Cs5AgSe2S (Cm, #8)
functional: GGA-PBEsol
remark: doubtful: it includes the strain energy of another functional's geometry
heat of formation: -0.8 eV/atom